Computed values

Formula & Symmetry & System & Theory & Result \\
\hline
W4ReSi10(310) & I4/m, tetragonal & - & the study of adsorption in HSE06 (starting from r2SCAN's structures) & adsorption energy E_ads of H at the HSE06 level -0.64 eV; adsorption energy E_ads of Cl at the HSE06 level -1.18 eV; HSE06 adsorption energy of H relative to that of Cl 0.55 eV \\
W2Pd(001) & C2/m, monoclinic & - & the study of adsorption in HSE06 (starting from r2SCAN's structures) & adsorption energy E_ads of H at the HSE06 level -0.22 eV \\
Sc2Hf3CN4(010) & Cmcm, orthorhombic & - & the study of adsorption in HSE06 (starting from r2SCAN's structures) & adsorption energy E_ads of H at the HSE06 level 0.18 eV \\
half-Heusler MgCuBi(110) & F-43m, cubic & - & the study of adsorption in HSE06 (starting from r2SCAN's structures) & adsorption energy E_ads of H at the HSE06 level -0.14 eV; ΔE_ads(CO) at the HSE06 level -0.63 eV; HSE06 adsorption energy of H relative to that of CO 0.49 eV \\
BeZn2Si3As6(010) & Pna21, orthorhombic & - & the study of adsorption in HSE06 (starting from r2SCAN's structures) & adsorption energy E_ads of H at the HSE06 level -0.04 eV \\
Ni2Sn5(0001) & P-3m1, trigonal & - & the study of adsorption in HSE06 (starting from r2SCAN's structures) & adsorption energy E_ads of H at the HSE06 level 0.03 eV \\
Mn13Si2I24(0001) & P-3, trigonal & slab: large & the study of adsorption in HSE06 (starting from r2SCAN's structures) & adsorption energy E_ads of H at the HSE06 level -0.68 eV \\
Sc3IrS6(100) & Fdd2, orthorhombic & slab: large & the study of adsorption in HSE06 (starting from r2SCAN+rVV10's structures) & adsorption energy E_ads of H at the HSE06 level 0.04 eV \\
epsilon-W2C(11-21) & - & - & the study of adsorption in HSE06 (starting from r2SCAN's structures) & adsorption energy E_ads of H at the HSE06 level -1.11 eV; adsorption energy E_ads of Cl at the HSE06 level -2.10 eV; HSE06 adsorption energy of H relative to that of Cl 0.99 eV \\
c-BP(110) & - & - & the study of adsorption in HSE06 (starting from r2SCAN's structures) & adsorption energy E_ads of H at the HSE06 level -0.31 eV \\
Sc3Pt7Si4 & C2/m & (112) surface & the study of adsorption in HSE06 (starting from r2SCAN's structures) & adsorption energy E_ads of H at the HSE06 level -0.49 eV; adsorption energy E_ads of S at the HSE06 level -1.53 eV; HSE06 adsorption energy of H relative to that of S 1.05 eV \\